crystal  system  theory  remark  result
freestanding HfO2 membrane with (111) faces and 5 cation layers, derived from the polar oIII polymorph (Pca2_1)  polar axis c, 1×2 cell, with 1 × (F⁻ added on the positive face and O replaced by F on the negative face) per 90 Å² cell  one-shot HSE06 on r2SCAN+rVV10 orbitals and geometries  not checked against measurements; the k-mesh can miss a band edge  EA (bulk band edge, positive polar face) 1.74 eV; E_vac − E_CBM(bulk) at the negative polar face 2.45 eV
freestanding ZrO2 membrane with (111) faces and 5 cation layers, derived from the polar oIII polymorph (Pca2_1)  polar axis c, with 1 × (F⁻ added on the positive face and O replaced by F on the negative face) per 46 Å² cell  one-shot HSE06 on r2SCAN+rVV10 orbitals and geometries  not checked against measurements; the k-mesh can miss a band edge  EA (bulk band edge, positive polar face) 2.68 eV; E_vac − E_CBM(bulk) at the negative polar face 2.33 eV
substrate-free Hf0.5Zr0.5O2 film 6 cation layers thick, cut parallel to the (001) plane of the non-polar Pbcn crystal  indexed on a 5.0 × 5.7 × 5.2 Å cell, Hf and Zr in alternate planes, with 2 H2O taken up on each face per 28 Å² cell  one-shot HSE06 on r2SCAN+rVV10 orbitals and geometries  not checked against measurements; sensitive to the arrangement of H; the k-mesh can miss a band edge  Eea relative to the bulk conduction-band edge (mean of both sides) 1.46 eV